Computed values

We ran DFT (PBEsol) on fluorite-type SiO2 in Fm-3m and found that its energy relative to the Ima2 structure is 1117 meV/atom.

We ran DFT (PBEsol) on germanium dioxide (GeO2) in I41/amd, No. 141 and found that its energy relative to the Ima2 structure is -38.66 meV/atom.